DFT (LDA) run on Bi2InSbTe6 (Cm, #8) (remark: doubtful: the gap is so narrow that the bands may be inverted) finished: mean electron effective mass = 0.18 m_e
AM05 run on InAl3AsPSb2 (Cm, #8) finished: mean electron effective mass = 0.27 m_e